Simulation summary

| Formula | Symmetry | Case | Functional | Remark | Result |
|---|---|---|---|---|---|
| orthorhombic LaPt | Cmcm, #63 | b > c > a | r2SCAN + Boltzmann transport with electron-phonon scattering | this method missed its lab check on Hall coefficients for a constant mean free path | normal Hall coefficient at 295 K (low field along a, negative for n-type conduction) -1.19 ×10⁻¹⁰ m³/C; weak-field ordinary Hall coefficient at 295 K with the magnetic field along the b axis -0.664 ×10⁻¹⁰ m³/C; RH (ordinary, B → 0, B ∥ c, T = 295 K, negative if electron-like) -0.256 ×10⁻¹⁰ m³/C; direction-averaged ordinary low-field Hall coefficient RH at 295 K (negative for electrons) -0.704 ×10⁻¹⁰ m³/C; Hall mobility μH limited by electron-phonon scattering (T = 295 K, from orientationally averaged quantities) 3.8 cm²/Vs |
| orthorhombic BaNi2Si2 | Cmcm, #63 | geometry optimized at the r²SCAN level, axis convention b < a < c | LAK + Boltzmann transport with a constant relaxation time | the same calculation in r2SCAN missed its lab check on Hall coefficients for a constant mean free path; the mean Hall coefficient's sign depends on the scattering that is assumed | normal Hall coefficient at 295 K (low field along a, negative for n-type conduction) 0.859 ×10⁻¹⁰ m³/C; weak-field ordinary Hall coefficient at 295 K with the magnetic field along the b axis 7.67 ×10⁻¹⁰ m³/C; RH (ordinary, B → 0, B ∥ c, T = 295 K, negative if electron-like) -4.51 ×10⁻¹⁰ m³/C; direction-averaged ordinary low-field Hall coefficient RH at 295 K (negative for electrons) 1.34 ×10⁻¹⁰ m³/C |
| tetragonal LaI2 | I4/mmm, #139 | r²SCAN geometry | LAK + Boltzmann transport with a constant mean free path | the same calculation in r2SCAN missed its lab check; without dispersion, so weakly bound layers or chains may lie too far apart; the mean Hall coefficient's sign depends on the scattering that is assumed; so anisotropic that a polycrystal's value can lie far from the mean; numerically unsure, as it hardly conducts in one direction | normal Hall coefficient at 295 K (low field along a, negative for n-type conduction) 3.88 ×10⁻¹⁰ m³/C; RH (ordinary, B → 0, B ∥ c, T = 295 K, negative if electron-like) 6.23 ×10⁻¹⁰ m³/C; direction-averaged ordinary low-field Hall coefficient RH at 295 K (negative for electrons) 4.66 ×10⁻¹⁰ m³/C |
| B2 YAg | - | r²SCAN geometry | r2SCAN + Boltzmann transport with a constant mean free path | this method missed its lab check | ordinary low-field Hall coefficient RH at 295 K (negative for electrons) 1.16 ×10⁻¹⁰ m³/C |